Simulation summary

Q: What does r2SCAN give for S occupying Ir sites at the coincidence-lattice interface of IrAl(110) against Ta-terminated TaN(0001) (WC structure) (most stable site, one solute atom per 1.14 nm², matched at 9:16 surface cells, rotated by 5.9°, TaN strained by -0.4% and -4.2%) (remark: an idealized interface, with no sites tried inside the TaN)?
A: The distance from the S solute to the nearest Al atom is 2.40 Å, the distance from the S solute to the nearest Ta atom is 2.42 Å, the distance from the S solute to the nearest Ir atom is 2.54 Å and the Voronoi volume of the S solute is 14.6 Å^3.